Simulation summary

Task: estimate the r2SCAN+rVV10 result for a parallel bilayer of InSe with its upper layer shifted 1/6 of the cell's long diagonal from AbbA AbbA stacking (under a vertical pressure of 4 GPa, sites lettered from the bottom, anions in capitals, AbbA BccB is at 1/3) (remark: not checked against measurements).
Answer: energy (enthalpy) relative to AbbA BccB stacking 182.52 meV per unit cell, spacing of the atomic planes bounding the van der Waals gap 2.965 Å and electrostatic potential difference (vacuum above minus vacuum below) 4.6 mV